Computed values

Compound	Symmetry	Case	Method	Remark	Result
amorphous In-Ga-Zn oxide (In:Ga:Zn = 1:1:2)	-	In atom (bonded to 5 O; 2.95 Å from the defect) at an O vacancy holding two H (charge 0; as two H on metals; the missing O was bonded to 1 In and 3 Zn; nearest metals Zn at 1.8 Å, In at 2.1 Å, Zn at 2.1 Å, Zn at 2.6 Å and Zn at 3.5 Å)	DFT-r2SCAN	not checked against measurements; a learned potential made the glass; with the core hole its sign may differ	initial-state In 1s binding-energy shift (relative to its element's mean in the defect-free film) -0.39 eV; initial-state In 1s binding-energy shift (relative to the same atom without the defect) 0.14 eV
H-terminated Si(110) (apart from the reaction site)	-	loss peak (mostly the Si-H stretch of SiH bonded to three Si) in the infrared difference spectrum (after less before, reacting groups only, field normal to the surface, 20 cm-1 line width) of the step Si2H5* → SiH* + SiH4(g) (at two bonded surface atoms (Si-Si2H5 and Si-H)), 1.3 nm² cell	r2SCAN+rVV10	not checked against measurements; this method's intensities are noisy on Si and Ge, and weak ones by twofold or more; the product may have lower forms	infrared intensity lost (per cell, as that of one line of the same height) 8.8 km/mol
amorphous SiO2	-	one NH3 molecule, at one cell's lowest site, centred 2.28 Å from the nearest atom of the undisturbed glass, closest contact N to Si 2.03 Å	rev-vdW-DF2 on r2SCAN+rVV10 geometries	not checked against measurements; a learned potential made the glass	solution energy (from the free gas, negative if bound) -0.75 eV
monoclinic ZrO2	P21/c	Ge on Zr's site, charge 0, atom: O with 3 Zr at 2.06 to 2.12 Å, 2.9 Å from the defect	PBEsol ΔSCF on r2SCAN geometries	such values missed their lab check	core-level O 1s binding-energy shift (relative to the same site in the perfect crystal) -0.60 eV; core-level O 1s binding-energy shift (relative to the mean over O's sites in the perfect crystal) -0.37 eV